LDA predicts that the (001) surface of CaMgF4 (space group C2/c) (7.8 Å film) has an ionization potential of 7.89 eV.